When Sn₃GeO₈ (P2) (+2% strain along the [010] axis, no transverse cell relaxation) is calculated with HSE06@PBE, the computed minimum direct band gap is 2.821 eV.
We ran PBE on Y₂ScInN₄ (C2/m) (+1% equibiaxial strain in (100)) and found that its lowest zone-center optical phonon frequency (negative if imaginary) is 101.5 cm⁻¹, its mean clamped-ion dielectric constant is 9.480 and its long-wavelength refractive index n∞ averaged over polarisation directions is 3.079.
We ran PBEsol on Ta₃CN₂ (Amm2) (+2.25% strain along the [010] axis, no transverse cell relaxation) and found that its computed band gap is 0.00 eV.
We ran PET-MAD-S 1.6+D3(BJ) (machine-learned potential) on 1T-SnSSe (-1.5% equibiaxial strain in (0001)) and found that its lowest zone-center optical phonon frequency (negative if imaginary) is 141.9 cm⁻¹.
When WCr₃O₈ (Cmmm) is calculated with PBEsol, the density of electronic states g(E) within roughly 0.4 eV on either side of the Fermi level is 0.291 states/eV per atom, the degree of spin polarisation around EF is 69.10 % and the largest local spin magnetic moment μ_spin is 2.492 μ_B.
When In₂CO (P-6m2) is calculated with PBE, the ΔHf is -0.07 eV per atom.
When GeSi₂N₄ (P2₁/m) (applied [010]–[100] shear of +3%) is calculated with GFN1-xTB (tight binding), the average electron effective mass is 0.98 m₀.
We ran PBE on cubic perovskite PbSnO₃ and found that its modulus of rigidity (Hill average) is 78.89 GPa, its modulus of elasticity (Hill average) is 197.6 GPa, its elastic tensor component C11 is 238.7 GPa, its elastic tensor component C12 is 80.06 GPa and its elastic tensor component C44 is 78.62 GPa.
We ran r2SCAN on LaCu2 (P6/mmm) and found that its density of electronic states g(E) within roughly 0.2 eV on either side of the Fermi level is 0.599 states/eV per atom and its ⟨vF⟩ is 5.614 10⁵ m/s.
We ran PET-OMAD-S (machine-learned potential) on BaSrHf₂O₆ (P4/mmm) (+0.8% equibiaxial strain in (110)) and found that its V/N is 14.2 Å³ per atom.
We ran r2SCAN on an isolated sheet of TaIrTe₄ (in-plane strain: +1%, biaxial) and found that its ΔE vs. the undeformed cell is 2.297 meV/atom and its average in-plane stress σ2D (+ tensile, − compressive) is 0.938 N/m.
When SnSi₂O₆ (C222) (+1.5% equibiaxial strain in (100)) is calculated with PW91 (remark: doubtful), the harmonic average of the effective mass of holes over crystal directions is 2.007 m₀.